Calculated properties

Compound  Symmetry  Case  Method  Electronic density of states near the Fermi level (within about 0.2 eV) [states/eV per atom]
KAgF₅ (potassium silver fluoride)  -  (100) thin film, ~13 Å thick, indexed on the ordered crystal's axes, outermost F replaced by Cl  HSE06 hybrid DFT  0.074
Ti5Cu  Cmmm  (100) surface, 4.0 Å film  optB88-vdW  1.547